DFT results

According to r²SCAN on r²SCAN+rVV10 geometries, a surface N atom (bonded to 2 H and Si, and to Zr of the adsorbate; donating 2 H bonds to N; 0.8 Å below the adsorbate-free surface's top heavy atom) beside intact adsorbed ZrCp(NMe2)3 on amorphous Si3N4 with 4.3 NH2 and 4.3 NH per nm² (coverage 0.86 per nm²) (remark: one small patch, and a learned potential made the glass; the surface is metastable, as it has a lower form; partly dissociated, with a bond stretched by over 18%; a bond of the surface opens) has a Bader charge of N (ground state) of -1.74 e and a Bader charge of N (with the core hole, counting its charge) of -1.49 e.